Crystal, Case, Functional, Remark, ¹¹⁵In quadrupolar coupling constant C_Q [MHz], Asymmetry ηQ of the quadrupole coupling tensor
"a-InGaZnO4 (low density, 4.75 g/cc)", "In atom (bonded to 5 O; 3.15 Å from the defect) at interstitial H (charge -1; as a hydroxyl; nearest metals Ga at 2.5 Å, Zn at 2.7 Å, In at 2.8 Å, In at 3.1 Å and In at 3.1 Å)", r2SCAN, "such values missed their lab check, which had only other elements; a learned potential made the glass; metals trap two of the electrons, and in HSE06 such forms are almost never as stable as charge +1; includes a lasting rearrangement of the glass", 299, 0.60